Calculated properties

titanium trifluoride (TiF3) (space group Pm-3m, no. 221) was studied in DFT (r2SCAN), where its crystallographic density D_x equals 2.91 g/cm³, its cohesive energy per atom equals 5.47 eV atom⁻¹ and its N(E_F) equals 0.53 per eV per atom. In the lab, TiF3 (R-3c) shows a cohesive energy of 5.36 eV per atom (heats of formation). In the lab, TiF3 (hexagonal, R-3c) shows a density of 2.98 g/cm³ (298 K). Within DFT (r2SCAN), Ta4NiP (space group P4/mcc, no. 124) is found to have a crystallographic density D_x of 14.61 g/cm³, a cohesive energy per atom of 7.15 eV atom⁻¹ and a N(E_F) of 0.65 per eV per atom.